Computed values

In3AlP2Sb2 (Fmm2) | r2SCAN | lattice constant a: 8.618 Å | lattice constant b: 8.690 Å | lattice constant c: 12.26 Å | density: 4.899 g/cm³ | mean distance to the nearest neighbour: 2.547 Å
Ag2SnGeSi2P6 (P1), P1 order with 71% unlike pairs | r2SCAN | lattice constant a: 6.739 Å | lattice constant b: 6.758 Å | lattice constant c: 6.837 Å | density: 4.277 g/cm³ | mean distance to the nearest neighbour: 2.303 Å
Ni3Pd (I4/mmm), spins ferromagnetic | PBEsol | lattice constant a: 3.589 Å | lattice constant c: 14.33 Å | density: 10.17 g/cm³ | mean distance to the nearest neighbour: 2.535 Å
Fe2Rh8Zn2SnPb3 (I4/mmm), -0.8% uniaxial strain along [001] | PBEsol | lattice constant a: 5.963 Å | lattice constant c: 13.72 Å | density: 12.30 g/cm³ | mean distance to the nearest neighbour: 2.699 Å | shortest distance from Pb to its first shell of neighbours: 2.726 Å | longest distance from Pb to its first shell of neighbours: 2.981 Å